Calculated properties

hybrid DFT (HSE06) predicts that the (100) face of YCoRuGe₂ [I-4m2, #119] (film thickness 10.1 Å) has a computed Eg of 0.00 eV.